[PBEsol] Al2CoNi(001) slab (#4), 13.7 Å thick film: specific surface energy = 2.73 J m⁻²